Computed values

We ran r²SCAN on a neutral Ga-site vacancy in Sc₂AgGa₂ [P4/mbm] (supercell size: 30 atoms, reference: pure elements) and found that its formation energy is 1.88 eV.

When a neutral Se-site vacancy (site 4 of 6) in Cd₅ZnSe₆ [P1] (supercell size: 24 atoms, reference: pure elements) is calculated with DFT-LDA, the formation energy is 2.76 eV.